Calculated properties

When SnPO3F [P1] is calculated with r2SCAN meta-GGA, the computed VBM–CBM gap is 4.2 eV. When AgAuCl4 [C2/c] is calculated with HSE06 hybrid DFT, the computed VBM–CBM gap is 1.9 eV.